## CsNS2O4F2 (space group P21/c), (10-1) surface, ending in O over N, from the bulk band edges
r2SCAN meta-GGA results
CBM depth below vacuum: 1.44 eV

## orthorhombic Sn₂Mg₆Ge (013) (space group Immm), Mg-terminated, with 2 Mg beneath, from the bulk band edges
r2SCAN meta-GGA results
CBM depth below vacuum: 2.88 eV

## rhombohedral NbInO₃ (0001) (space group R3̄), In-terminated, with 3 O beneath, from the bulk band edges
r2SCAN meta-GGA results
CBM depth below vacuum: 3.35 eV

## Cs2PtH6 (space group Fm-3m), (111) surface, ending in Cs over 3 H, from the bulk band edges
r2SCAN meta-GGA results
CBM depth below vacuum: 0.83 eV

## orthorhombic CuLa₂SbS₅ (100) (space group Ima2), terminated by half a plane of S, with LaCu beneath, from the bulk band edges
r2SCAN meta-GGA results
CBM depth below vacuum: 4.33 eV

## beta-AlNa₃H₆ (100) (space group Fm3̄m), H-terminated, with 2 Na beneath, from the bulk band edges
HSE06 hybrid DFT results
CBM depth below vacuum: 1.52 eV

## monoclinic PbAg₂O₂ (201̄) (space group C2/c), terminated by half a plane of PbO₂, with 2 Ag, PbO₂ and 2 Ag beneath, from the bulk band edges
HSE06 hybrid DFT results
CBM depth below vacuum: 4.09 eV

## chalcopyrite BeSiAs₂ (001), terminated by half a plane of As, with BeSi beneath, from the bulk band edges
r2SCAN meta-GGA results
CBM depth below vacuum: 4.29 eV

## monoclinic Y₂Si₂O₇ (011) (space group P2₁/m), O-terminated, with O beneath, from the bulk band edges
r2SCAN meta-GGA results
CBM depth below vacuum: 2.10 eV

## cubic PrNaTe₂ (100) (space group Fd3̄m), PrNaTe2-terminated, with PrNaTe2 beneath, from the bulk band edges
HSE06 hybrid DFT results
remark: 4f levels left out
CBM depth below vacuum: 3.54 eV

## orthorhombic Ag₂GeO₃ (010) (space group P2₁2₁2₁), Ag-terminated, with O and AgGe beneath, from the bulk band edges
r2SCAN meta-GGA results
CBM depth below vacuum: 5.69 eV

## Ca2BeSi2O7 (space group P-421m), (100) surface, ending in CaO over SiO, from the bulk band edges
r2SCAN meta-GGA results
CBM depth below vacuum: -0.95 eV

## monoclinic FeSbO₂F₂ (110) (space group C2/c), terminated by half a plane of F, with half a plane of Fe, F, half a plane of F and SbO beneath, from the bulk band edges
r2SCAN+U results
CBM depth below vacuum: 5.51 eV

## triclinic PtSi₃P₂ (014) (space group P1), PtSi₃P₂-terminated, with PtSi₃P₂ beneath, from the bulk band edges
HSE06 hybrid DFT results
CBM depth below vacuum: 4.47 eV

## triclinic Sn₂P₂O₇ (001), Sn-terminated, with O beneath, from the bulk band edges
r2SCAN meta-GGA results
CBM depth below vacuum: 2.69 eV

## tetragonal CoRb₂F₄ (114) (space group I4/mmm), RbF-terminated, with half a plane of F and Co beneath, from the bulk band edges
r2SCAN+U results
CBM depth below vacuum: 1.28 eV

## trigonal Zn₂BaF₆ (101̄0) (space group P3̄1m), terminated by half a plane of BaF₂, with Zn beneath, from the bulk band edges
HSE06 hybrid DFT results
CBM depth below vacuum: 1.88 eV

## K2MnP2S6 (space group P21/c), (010) surface, ending in K over S, from the bulk band edges
r2SCAN+rVV10 results
CBM depth below vacuum: 2.25 eV

## Y2AlCrO6 (space group P21/c), (010) surface, ending in 2 O over Y, from the bulk band edges
r2SCAN+U results
CBM depth below vacuum: 2.13 eV

## orthorhombic Hg₃MgTe₄ (110) (space group Pmn2₁), MgTe-terminated, with HgTe beneath, from the bulk band edges
r2SCAN+rVV10 results
CBM depth below vacuum: 4.79 eV

## orthorhombic LiK₃Si₄ (001) (space group Pnma), terminated by 2 K, with KSi beneath, from the bulk band edges
HSE06 hybrid DFT results
CBM depth below vacuum: 0.56 eV

## orthorhombic AuBaSeF (201) (space group Cmme), Ba-terminated, with Se beneath, from the bulk band edges
r2SCAN meta-GGA results
CBM depth below vacuum: 1.82 eV

## monoclinic CuBiO₂ (001) (space group P2₁/m), O-terminated, with Bi beneath, from the bulk band edges
HSE06 hybrid DFT results
CBM depth below vacuum: 3.20 eV

## monoclinic Al₄Gd₄O₁₁ (100) (space group Pm), terminated by 2 O, with O, Gd₂Al₂, O, 2 O, 2 O and O beneath, from the bulk band edges
HSE06 hybrid DFT results
CBM depth below vacuum: 1.18 eV

## trigonal ZnCdSe₂ (112̄0) (space group P3m1), ZnCdSe2-terminated, with ZnCdSe2 beneath, from the bulk band edges
HSE06 hybrid DFT results
CBM depth below vacuum: 4.33 eV

## monoclinic Co₃YO₆ (010) (space group C2/m), CoO₂-terminated, with YCoO₂ beneath, from the bulk band edges
HSE06 hybrid DFT results
CBM depth below vacuum: 3.13 eV

## tetragonal MoLa₂O₆ (116) (space group I4₁/acd), O-terminated, with 2 O beneath, from the bulk band edges
r2SCAN meta-GGA results
CBM depth below vacuum: 3.42 eV

## monoclinic ReO₂F₃ (104̄) (space group P2₁/c), terminated by O₀.₅F₀.₅ (out of ReO₂F₂), with Re₀.₅O₀.₅F₀.₅ (out of ReO₂F₂), half a plane of F, half a plane of F, Re₀.₅O₁.₅F₁.₅ (out of ReO₂F₂), ReO₁.₅F₁.₅ (out of ReO₂F₂) and F beneath, from the bulk band edges
HSE06 hybrid DFT results
CBM depth below vacuum: 5.09 eV

## tetragonal AlGa₂Ag₃Se₆ (103) (space group I4̄), terminated by 3 Se, with GaAl₂ beneath, from the bulk band edges
r2SCAN meta-GGA results
CBM depth below vacuum: 4.69 eV

## monoclinic CoSF (101) (space group P2/m), F-terminated, with S beneath, from the bulk band edges
r2SCAN meta-GGA results
CBM depth below vacuum: 5.82 eV

## xenotime TmPO₄ (101), Tm-terminated, with 2 O beneath, from the bulk band edges
HSE06 hybrid DFT results
remark: 4f levels left out
CBM depth below vacuum: -1.64 eV

## monoclinic IrLa₂LiO₆ (011) (space group P2₁/c), terminated by half a plane of Li, with O beneath, from the bulk band edges
HSE06 hybrid DFT results
CBM depth below vacuum: 3.13 eV